DFT results

gaseous TiHF2⁻, triplet, anion of: difluorohydridotitanium by ωB97X-D3(BJ) => Ti–H interatomic distance 1.833 Å, center–ligand internuclear distance R(Ti–F) 1.878 Å, θ(F–Ti–F) 132 deg, F-Ti-H bond angle 114 deg
zinc-blende BN, La substitutional on B by hybrid DFT (HSE06) (remark: a charge may not be stable) => most positive stable charge 2 e
low-density a-InGaZnO$_4$ model with ρ = 5.53 g·cm⁻³, O atom (bonded to 2 In, 1 Ga and 1 Zn at 2.03 to 2.18 Å), quenched, defect-free, sample ID 1 by LAK on r²SCAN geometries (remark: such values missed their lab check; a learned potential made the glass) => ¹⁷O C_Q -2.22 MHz
Nb–Ag pair (neutral atoms, isolated), lowest electronic state found, head-on collision, vs. center-of-mass energy by scalar-relativistic MP2 (remark: not checked against measurements) => minimum interatomic separation R$_{min}$ in a collision at 1000 eV 0.690 Å, minimum interatomic separation R$_{min}$ in a collision at 3000 eV 0.4879 Å